According to SevenNet-l3i5 (machine-learned potential), La3RhIn4 (Im-3m) (remark: doubtful: the cell and its end members may not have kept one structure) has a mixing energy relative to RhIn and LaIn in the Pm-3m structure of 238.2 meV per atom.